Calculated properties

ordered Sc0.75In0.25N (space group P-43m)
functional: PBE+D2
remark: doubtful: it includes the strain energy of another functional's geometry
mixing enthalpy with respect to F-43m ScN and F-43m InN: 9.788 meV per atom

ordered Sc0.25In0.75N (space group P-43m)
functional: SCAN
mixing enthalpy with respect to F-43m ScN and F-43m InN: 6.397 meV per atom